DFT results

NbTi2Mo3 (Amm2) was studied in PET-OMAD-S (machine-learned potential), where its mean atomic volume equals 16 Å^3/atom. Within PET-OMAD-S (machine-learned potential), Cs2KIrBr6 (Fm-3m) is found to have a mean atomic volume of 34 Å^3/atom. Within GW (G₀W₀@r2SCAN), MoVTe4 (P-6m2) (-1.5% uniaxial strain along [1-100]) (remark: doubtful) is found to have a calculated VBM–CBM gap of 0.2 eV. In2Ga2AlSb5 (R3m) was studied in DFT-HSE06, where its calculated Eg (direct) equals 0.323 eV. Within HSEsol, CoSnCl5F (P1) is found to have a maximum spin magnetic moment on a single atom of 2.665 μB and an alloy formation enthalpy from the R-3 parent compounds CoSnF6 and CoSnCl6 of 35.68 meV atom⁻¹. LiAuSi2 (P-6m2) was studied in DFT-HSE06, where its formation enthalpy equals 0.5 eV/atom. MgYLu2O (P4/mmm) (on the lattice of MgYSc2O) was studied in DFT-PBEsol, where its calculated VBM–CBM gap equals 0.0 eV. Within DFT (LDA), CoRu2Cu (P4/mmm) is found to have an electronic density of states near the Fermi level (within about 0.4 eV) of 1.324 states/eV per atom, a degree of spin polarisation around EF of -6.84 % and a maximum spin magnetic moment on a single atom of 0.627 μB.